## hexagonal Mg4Pt2GaSn (P-6m2), uniaxially strained by -0.5% along [1-100]
r2SCAN results
DOS near E_F (about ±0.2 eV): 0.163 states/eV per atom
strain energy: 0.183 meV/atom
applied uniaxial stress (σ > 0 for tension): -0.654 GPa

## orthorhombic SrMgSi (Pnma), uniaxially strained by -2% along [100]
HSE06 results
calculated band gap E_g: 0.28 eV

## bcc argon
evGW@r²SCAN results
calculated band gap E_g: 14.69 eV
experimental value: Ar (solid): band gap 14.2 eV (between occupied and unoccupied single-particle bands)

## trigonal praseodymium oxysulfide (P-3m1), +1.5% biaxial (11-20) strain at constant perpendicular cell length
SevenNet-l3i5 (machine-learned potential) results
strain energy: 6.067 meV/atom
mean in-plane normal stress in the tension-positive convention: 3.260 GPa